DFT results

Crystal & System & Theory & Remark & Electric potential of the vacuum above relative to the vacuum below at s = 0.28 Å [V] & Electric potential of the vacuum above relative to the vacuum below at s = 0.56 Å [V] & Electric potential of the vacuum above relative to the vacuum below at s = 0.86 Å [V] & Electric potential of the vacuum above relative to the vacuum below at s = 1.15 Å [V] & Electric potential of the vacuum above relative to the vacuum below at s = 1.42 Å [V] & Electric potential of the vacuum above relative to the vacuum below at s = 1.76 Å [V] \\
\hline
Al$_{2}$S$_{2}$Se monolayer, α-In$_{2}$Se$_{3}$ structure, sulfur-aluminum-selenium-aluminum-sulfur from the bottom & polarization flipped uniformly, lattice held fixed, start state fourfold metal lower and sixfold metal upper, s = path length covering all atoms & r2SCAN+rVV10 & not checked against measurements & -2.16 & -2.03 & -1.85 & -1.60 & -1.30 & -0.82 \\